Simulation summary

Calculations on an m-HfO2 (110) slab in vacuum (P21/c, 4 cation layers) (bare surfaces) with r2SCAN+rVV10 (remark: not checked against measurements) yield an effective coordination number (ECN) in cation layer 1 from the surface, top and bottom averaged of 5.3 and an effective coordination number (ECN) in cation layer 2 from the surface, top and bottom averaged of 6.4. Calculations on a free-standing (111) film of 5 cation layers cut from non-polar orthorhombic (Pbcn) ZrO2 (indexed on a 5.0 × 5.6 × 5.2 Å cell, with 2 H2O taken up on each face per 48 Å² cell) with r2SCAN+rVV10 (remark: not checked against measurements; the Pbcn crystal isn't quite a minimum; it may have no barrier to the lower form; only metastable) yield an effective coordination number (ECN) in cation layer 1 from the surface, top and bottom averaged of 5.5, an effective coordination number (ECN) in cation layer 2 from the surface, top and bottom averaged of 5.8 and an effective coordination number (ECN) in cation layer 3 from the surface, top and bottom averaged of 5.8.